Calculated properties

When a slab model of the tetragonal Hf0.5Zr0.5O2 (112) surface (P42/nmc, free-standing, 8 cation layers) (top and bottom each with 1 replacement(s) of one O by 2 F per 37 Å² cell, alternating atomic layers of Hf and Zr, (hkl) in the 3.6 × 3.6 × 5.2 Å setting) is calculated with r²SCAN+rVV10 (remark: not checked against measurements; the film left that phase as it relaxed, and what it became depends on the search), the surface excess energy per unit area, averaged over the top and bottom surfaces and referenced to the crystal and free HF and H2O at 0 K is 0.367 J m⁻², the relative energy (references: monoclinic P21/c bulk, free HF and free H2O, 0 K) is 199.9 meV per cation and the absolute vacuum-level difference between the two surfaces is 0.00 eV.